First-principles data

Task: estimate the r2SCAN meta-GGA result for orthorhombic ZnBe$_{2}$Te$_{3}$ (zinc beryllium telluride) in Imm2.
Answer: shear modulus G 36 GPa and Young's modulus 88 GPa